DFT results

With DFT-PBE, we obtain for HoRhO$_3$ (Pnma) a crystal density of 9.10 g/cm³ and a formation energy with respect to competing phases of -15 meV/atom.
With r²SCAN+U, we obtain for CoU$_2$O$_6$ (P321) a crystal density of 8.67 g/cm³ and a formation energy with respect to competing phases of -28 meV/atom.
With DFT-HSE06, we obtain for BaYCuSe$_3$ (Cmcm) a net magnetic moment μ of 0.0 μB per atom.
With DFT-HSE06, we obtain for O3-NaCrO$_2$ (R$\bar{3}$m) an average volume per atom of 10 Å³/atom.
With DFT-r2SCAN, we obtain for Ba$_3$Mn$_2$O$_8$ (R$\bar{3}$m) (species: O2, start: crystal) a ΔE for O$_2$ release of 2.61 eV per molecule and a first-stage gravimetric O$_2$ release capacity of 2.5 %.
Calculations on Pb3H2S3Br2 (Cm) with r²SCAN+rVV10 yield an E$_{form}$ of -0.6 eV per atom.
With DFT-PBE, we obtain for LiScGe (P-62m) a net magnetic moment μ of 0.0 μB per atom.
With DFT-r2SCAN, we obtain for V$_5$B$_3$C (Cmcm) a net magnetic moment μ of 0.0 μB per atom.
Calculations on KAcF4 (P4/mmm) (element: F, temperature: 800, vacancies: 2) with PET-MAD, by classical dynamics (remark: the mean slope of a curved Arrhenius plot) yield an activation energy of fluorine self-diffusion with 2% vacancies on the fluorine sublattice from molecular dynamics with a universal machine-learning interatomic potential of 0.75 eV.
Calculations on Cs$_4$V$_2$O$_7$ (C2/m) with DFT-r2SCAN yield an average volume per atom of 22 Å³/atom.
Calculations on Zr$_2$Pt$_2$InBi (I$\bar{4}$2d) with DFT-PBE yield a net magnetic moment μ of 0.0 μB per atom.
With DFT-r2SCAN, we obtain for CsOsF6 (F-43m) an E$_{form}$ of -2.4 eV per atom.